DFT results

crystal, system, theory, remark, thermodynamic energy threshold E_thr at 0 K [eV]
dissociative electron capture by gaseous SF₄ to give SF₃ + F⁻, -, ωB97M-V//ωB97X-D3(BJ), not checked against measurements, 0.72
the gas-phase dissociative ionization e⁻ + GaHCl2 → GaHCl⁺ + Cl + 2 e⁻, -, PBE0-D3(BJ)//ωB97X-D3(BJ), not checked against measurements, 11.85
the gas-phase dissociative ionization e⁻ + Sn(OMe)3 → Sn(OMe)2⁺ (rearranged) + OCH3 + 2 e⁻, -, B2GP-PLYP-D3(BJ)//ωB97X-D3(BJ), not checked against measurements, 9.49
gas-phase dissociative electron attachment e⁻ + SiEtF → SiEt + F⁻, -, ωB97M-V//ωB97X-D3(BJ), not checked against measurements, 3.04
electron-impact fragmentation of GaHFCl gas into the cation GaFCl⁺ and the atomic anion H⁻, -, ωB97M-V//ωB97X-D3(BJ), not checked against measurements, 11.18
gas-phase dissociative electron attachment e⁻ + SiCl(OMe)3 → Si(OMe)3⁻ + Cl, -, r2SCAN-D4//ωB97X-D3(BJ), not checked against measurements, 3.81
electron-impact fragmentation of HO₂ gas into the cation O₂⁺ and the atomic anion H⁻, parent molecule: hydroperoxyl radical, PBE0-D3(BJ)//ωB97X-D3(BJ), not checked against measurements, 13.73
fragmentation of gaseous SiH₃(SH) into SiH₃ and SH⁻ upon electron capture, -, r2SCAN-D4//ωB97X-D3(BJ), not checked against measurements, 1.35
gas-phase ion-pair formation e⁻ + ZrCpBr → ZrBr⁺ + Cp⁻ + e⁻, -, CCSD(T)//ωB97X-D3(BJ), not checked against measurements, 9.87
electron-induced loss of a singly charged iodine cation from gas-phase HfCl₂I leaving neutral HfCl₂ and 2 free electrons, -, PBE0-D3(BJ)//ωB97X-D3(BJ), "not checked against measurements; includes a large, rough spin-orbit shift", 14.12
gas-phase dissociative ionization e⁻ + ZnMe(tBu) → ZnMe + tBu⁺ + 2 e⁻, -, ωB97M-V//ωB97X-D3(BJ), not checked against measurements, 9.16
the gas-phase dissociative electron attachment e⁻ + SiMe(OEt)2 → SiMe(OEt)⁻ + OEt, -, B2GP-PLYP-D3(BJ)//ωB97X-D3(BJ), not checked against measurements; a structure keeps a stray imaginary mode, 3.33
electron-impact fragmentation of ReO₂Cl₂ gas into the cation ReOCl₂⁺ and the atomic anion O⁻, -, CCSD(T)//ωB97X-D3(BJ), not checked against measurements; some of this molecule's thresholds have a large triples correction; a ground state's spin is unsure, 13.36
electron-induced loss of a singly charged chlorine cation from gas-phase HfCl₃(OH) leaving neutral HfCl₂(OH) and 2 free electrons, -, r2SCAN-D4//ωB97X-D3(BJ), not checked against measurements, 18.30
dissociative electron capture by gaseous NbFCl to give NbCl + F⁻, -, CCSD(T)//ωB97X-D3(BJ), not checked against measurements, 3.23
gas-phase ion-pair formation e⁻ + SeHMe → SeMe⁺ + H⁻ + e⁻, -, B2GP-PLYP-D3(BJ)//ωB97X-D3(BJ), not checked against measurements, 11.38
"dissociative attachment of a free electron to PdOF (gas phase, products PdO⁻ and F)", -, B2GP-PLYP-D3(BJ)//ωB97X-D3(BJ), not checked against measurements; spin-contaminated, 2.54
gas-phase dissociative ionization e⁻ + Mo(EtCp)(CO)(NO) → Mo(EtCp)(NO)⁺ + CO + 2 e⁻, -, ωB97M-V//ωB97X-D3(BJ), not checked against measurements; the double hybrid and the other functionals disagree; spin-contaminated, 8.11
gas-phase ion-pair formation e⁻ + CH2FCH=CH2 → CH2FCHCH⁺ (rearranged) + H⁻ + e⁻, parent molecule: 3-fluoropropene, r2SCAN-D4//ωB97X-D3(BJ), not checked against measurements, 11.81
the gas-phase dissociative ionization e⁻ + Mn(allyl)2 → Mn(allyl) + allyl⁺ + 2 e⁻, -, r2SCAN-D4//ωB97X-D3(BJ), not checked against measurements; a ground state's spin is unsure, 10.56
SO⁺ formation from gas-phase SOF (e⁻ + SOF → SO⁺ + F + 2e⁻), -, PBE0-D3(BJ)//ωB97X-D3(BJ), not checked against measurements, 14.15
electron-impact ion-pair formation of N⁺ and Cl⁻ from gas-phase NCl, -, ωB97M-V//ωB97X-D3(BJ), not checked against measurements, 13.77
the gas-phase ion-pair formation e⁻ + iPr → CH3CH⁺ (rearranged) + CH3⁻ + e⁻, parent molecule: isopropyl radical, PBE0-D3(BJ)//ωB97X-D3(BJ), not checked against measurements, 11.64
the gas-phase dissociative electron attachment e⁻ + Se(NH2)(NEtMe) → Se(NH2) + NEtMe⁻, -, r2SCAN-D4//ωB97X-D3(BJ), not checked against measurements, 1.20